Computed values

r2SCAN gives C1 Ce1 Mo2 Si2 (space group P4/mmm, #123) an Im ε<sub>inter</sub> at ħω = 0.5 eV of 68, an Im ε<sub>inter</sub> at ħω = 0.75 eV of 47, an Im ε<sub>inter</sub> at ħω = 1 eV of 36, an Im ε<sub>inter</sub> at ħω = 1.25 eV of 29, an Im ε<sub>inter</sub> at ħω = 1.5 eV of 24 and an Im ε<sub>inter</sub> at ħω = 2 eV of 21. r2SCAN predicts that Ti6C4P (space group Cmcm) has an Im ε<sub>inter</sub> at ħω = 3 eV of 17 and an Im ε<sub>inter</sub> at ħω = 5 eV of 11. r2SCAN predicts that LiV4Ru5 (space group P4/mmm) has an Im ε<sub>inter</sub> at ħω = 3 eV of 30 and an Im ε<sub>inter</sub> at ħω = 5 eV of 11. r2SCAN+rVV10 predicts that Y<sub>4</sub>SnTe<sub>3</sub> (yttrium tin telluride) (space group Cmmm, #65) has an Im ε<sub>inter</sub> at ħω = 0.5 eV of 6.2, an Im ε<sub>inter</sub> at ħω = 0.75 eV of 4.8, an Im ε<sub>inter</sub> at ħω = 1 eV of 3.1, an Im ε<sub>inter</sub> at ħω = 1.25 eV of 4.1, an Im ε<sub>inter</sub> at ħω = 1.5 eV of 5.1 and an Im ε<sub>inter</sub> at ħω = 2 eV of 8.2.